Simulation summary

formula  space group  theory  remark  result
ErPtSb  F-43m  r2SCAN + SOC  The undoped crystal's own electrons and holes change the coefficient by 10 μV/K or more up to 10¹⁸ per cm³ at 300 K, up to 10¹⁹ at 600 K and up to 10¹⁹ at 900 K, and the second set's often at heavier doping and lower temperature too. Those values hang on the gap, and on giving electrons and holes the same relaxation time. In the DFT code and without spin-orbit coupling, HSE06 gives these bands a gap of 0.67 eV  undoped Seebeck coefficient (300 K) -119 μV/K; undoped Seebeck coefficient (600 K) -32 μV/K; undoped Seebeck coefficient (900 K) 12 μV/K
AlCrS3  Pnma  r2SCAN  -  rms displacement at 298 K (S, a) 0.096 Å; rms displacement at 298 K (S, b) 0.086 Å; rms displacement at 298 K (S, c) 0.094 Å
SbTe  P-3m1, No. 164  r2SCAN+rVV10  -  highest mode slope -0.7 cm-1/GPa; highest mode Gruneisen parameter -0.12; least Gruneisen parameter of modes from 50 cm-1 -0.12; bulk modulus 29 GPa
chalcopyrite CuAlTe2  -  r2SCAN+rVV10  -  mean phonon frequency (Cu) 126 cm-1; mean phonon frequency (Al) 283 cm-1; mean phonon frequency (Te) 117 cm-1